First-principles data

Zn$_{4}$Se$_{2}$STe (space group I$\bar{4}$2m, No. 121) by r²SCAN -> hole eff. mass (directional harmonic avg.) 0.340 mₑ, G$_{VRH}$ 30.78 GPa, E$_{Hill}$ 79.67 GPa, c$_{11}$ 90.08 GPa, c$_{12}$ 51.36 GPa, c$_{13}$ 51.93 GPa
Cd$_{3}$S$_{2}$Se (space group Fdd2, No. 43), (010) face, 6.3 Å slab by HSE12 -> calculated band gap E$_{g}$ 2.9 eV
Ga$_{2}$Nb$_{5}$Sb (space group I4/mcm, No. 140), neutral missing Sb atom (v$_\text{Sb}$), 32-atom cell, μ$_{i}$ = μ$_{i}$(pure element) by HSE06 (remark: doubtful: it includes the strain energy of another functional's geometry) -> defect formation energy 5.6 eV
NiSe$_{2}$O$_{5}$ (space group C2/c, No. 15), neutral missing O atom (v$_\text{O}$) (site 2 of 3), 32-atom supercell by TASK -> total magnetization of the cell 0.001 Bohr magnetons, highest spin moment of any atom 1.737 Bohr magnetons
Fe$_{2}$YSiP (space group I4mm, No. 107) by GGA-PBEsol -> density of states N(E) averaged over approximately E$_{F}$ ± 0.4 eV 0.659 states/eV per atom
Y$_{2}$SrTe$_{4}$ (space group Cmcm, No. 63), substitutional Bi on the Te site (Bi$_\text{Te}$) (next to 4 Y), on 1 of 16 sublattice sites by EV93 -> total magnetization of the cell 0.990 Bohr magnetons, highest spin moment of any atom 0.314 Bohr magnetons
In4GaAlN6 (space group R3, rhombohedral), neutral V_N defect (next to 1 Ga and 3 In), 24-site supercell, all Δμ = 0 relative to the elemental phases by HSE06 (remark: doubtful: it includes the strain energy of another functional's geometry) -> defect formation energy 2.0 eV
HgSrAs$_{2}$O$_{7}$ (space group P$\bar{1}$, No. 2) by r²SCANh -> calculated largest E$_{g}$ near the Fermi energy 2.908 eV, calculated gap between the highest occupied and lowest unoccupied levels 2.908 eV